First-principles data

* c-Si, Se_Si–S_Si complex, charge +1, spin 1/2, about C3v symmetry, nucleus: Si with 4 Si at 2.35 to 2.36 Å, 4.62 Å from the atom with the most spin, mean of 3 alike: PBEsol on HSE06 geometries (remark: probably depends on the cell's size; sensitive to the k-mesh; the isotropic part lacks core polarization) isotropic ²⁹Si hyperfine coupling a -13.1 MHz, axial ²⁹Si hyperfine coupling b (A∥ = a + 2b) -0.28 MHz
* 4H-SiC (P63mc), S on C's site next to Ti on Si's site, 4H polytype, charge +1, spin 1/2, on the quasi-cubic site of C and the quasi-cubic site of Si, about Cs symmetry, nucleus: Si with 3 C at 1.84 to 1.85 Å and 1 S at 2.17 Å, 3.78 Å from the atom with the most spin, mean of 2 alike: r²SCAN on HSE06 geometries (remark: not fully relaxed; the isotropic part lacks core polarization) isotropic ²⁹Si hyperfine coupling a -21.5 MHz, axial ²⁹Si hyperfine coupling b (A∥ = a + 2b) -1.67 MHz